Computed values

Sr incorporated on the Hf sublattice neighboring an O vacancy in orthorhombic hafnium(IV) oxide (HfO₂) in #29 (most stable geometry for each charge state) was studied in HSE06 hybrid DFT (remark: not checked against measurements), where its trace of the relaxation volume tensor for q = -1, E_F at the VBM equals 9.4 Å3 and its ΔV_rel (q = -1, E_F = E_C) equals 8.0 Å3. Within DD-r2SCAN, Mg incorporated on the Al sublattice neighboring Mg incorporated on the Al sublattice in sapphire (aluminum(III) oxide) (most stable geometry for each charge state) (remark: the spin is unsure; not checked against measurements) is found to have a trace of the relaxation volume tensor for q = +1, E_F at the VBM of 11.7 Å3 and a ΔV_rel (q = +1, E_F = E_C) of 19.8 Å3. Within r2SCAN meta-GGA, Ga incorporated on the Si sublattice neighboring Ga incorporated on the Si sublattice in 4H-carborundum in #186 (most stable geometry for each charge state) (remark: the spin is unsure; not checked against measurements) is found to have a relaxation volume in charge state 0 of 8.2 Å3, a slope of the defect formation energy versus biaxial strain in the (001) plane (tensile positive) for charge state 0 of -137 meV/%, a strain derivative of the defect formation energy for uniaxial stress along [100] (tensile strain positive), charge state 0, minimum over defect orientations of -110 meV/% and a strain derivative of the defect formation energy for uniaxial stress along [100] (tensile strain positive), charge state 0, maximum over defect orientations of 56 meV/%. N incorporated on the O sublattice neighboring W incorporated on the Hf sublattice in ordered Hf₀.₅Zr₀.₅O₂ in #7 (atomically ordered alloy, global-minimum geometry for each charge state q) was studied in HSE06 hybrid DFT (remark: not checked against measurements), where its trace of the relaxation volume tensor for q = -1, E_F at the VBM equals -0.1 Å3 and its ΔV_rel (q = -1, E_F = E_C) equals -1.8 Å3.